1. BaAgZn2 (space group R-3m), (11-20) surface, 9.0 Å film: GGA-PBEsol surface formation energy 0.75 J/m2
2. Ba-Mg-Au-Ag compound BaMgAuAg (space group R3m, rhombohedral), (11-20) facet, 7.1 Å film: r²SCAN surface formation energy 0.67 J/m2